First-principles data

## OsZn15Sn16As24N8 (P1)
hybrid DFT (HSE06) results
theoretical energy gap: 0.27 eV

## NaAgGa2Al8S16 (I-4m2)
hybrid DFT (HSE06) results
theoretical energy gap: 3.18 eV

## Ni7Pt3 (Pmm2)
DFT (r2SCAN) results
net magnetic moment μ: 0.66 μB per atom

## BaAs3 (C2/m)
r2SCAN+rVV10 results
volume per atom: 27.4 Å^3/atom

## Gd2TeO6 (P212121)
DFT (r2SCAN) results
shear modulus: 62 GPa
modulus of elasticity in tension: 162 GPa

## Sr15Cu8SnIr8O48 (P1)
r2SCAN+U results
remark: the magnetic order is undecided
net magnetic moment μ: 0.12 μB per atom

## BeGeP2 (110) (I-42d)
DFT (r2SCAN) results
remark: on (110), nearest to Ge and P
r2SCAN E_act for surface dissociation of H2 (gas-phase initial state): 0.325 eV
energy of the H2 dissociation transition state with the r2SCAN functional: 0.33 eV

## YZr2N3 (P-3m1)
DFT (r2SCAN) results
ρ: 6.79 g/cm3
energy above the convex hull of competing phases: 10 meV per atom
cohesive energy per atom: 6.94 eV atom⁻¹
electronic DOS g(EF): 0.26 per eV per atom